Q: What does DFT (PBE) give for MnFeCo3Pd3 (P4mm, no. 99) (-0.8% biaxial strain parallel to (001))?
A: The volume is 13.2 Å³/atom.

Task: estimate the DFT (PBE) result for BaAl2ZrO6 (P4/mmm).
Answer: formation energy -2.87 eV/atom

Task: estimate the HSE06@PBE result for zirconium germanate (P2_12_12, no. 18).
Answer: calculated band gap 4.51 eV

Q: What does PET-OMAD-S (machine-learned potential) give for Hf3Ti2N5 (C2/m) (+1.5% biaxial strain in the (100) plane)?
A: The volume is 10.8 Å³/atom.

Task: estimate the DFT (LDA) result for MoIr2B4 (Immm, no. 71) (remark: doubtful: it includes the strain energy of another functional's geometry).
Answer: formation energy -0.21 eV/atom

Task: estimate the AM05 result for Ba2SnZrO6 (P4/mmm, no. 123).
Answer: volume 14.6 Å³/atom

Q: What does DFT (PBEsol) give for CaBrCl (P2/m) (-1.2% biaxial strain in the (001) plane)?
A: The longest distance from Br to its first shell of neighbours is 2.889 Å and the strain normal to the (001) plane is 1.034 %.

Task: estimate the DFT (PBE) result for Sr2YSbO6 (I4/m).
Answer: volume 14.5 Å³/atom

Task: estimate the rev-vdW-DF2 result for Ge4S2SeTe (Cm, no. 8).
Answer: density 4.937 g/cm³, mean distance to the nearest neighbour 2.524 Å, lattice constant a 8.922 Å, lattice constant b 7.744 Å, lattice constant c 11.75 Å and β of the conventional cell 111.6 °

Task: estimate the DFT (PBE) result for TiNbC2 (P4/mmm).
Answer: bulk modulus 278 GPa

Task: estimate the DFT (PBE) result for RuCu (P4/mmm).
Answer: volume 13.2 Å³/atom

Q: What does DFT (PBEsol) give for NiCdTi2O6 (R3, no. 146) (remark: doubtful)?
A: The hole mass (harmonic mean over directions) is 4.133 m_e.